DFT results

Task: estimate the DD-PBE0 result for N occupying the oxygen site in a-InGaZnO4 cooled from the melt at 270 K/ps (nearest neighbors of the original O atom: Ga (1.87 Å), Zn (2.03 Å), Zn (2.05 Å), In (2.26 Å)) (remark: a learned potential made the glass; not checked against measurements, and a related check on crystals missed; one site in one model).
Answer: reaction energy ΔE for V_O (charge 0) + ½N2 → filled site (charge -1) with E_F at the conduction band minimum (negative if favourable) -0.86 eV and reaction energy ΔE for V_O (charge +2) + ½N2 → filled site (charge -1) with E_F at the conduction band minimum (negative if favourable) -1.20 eV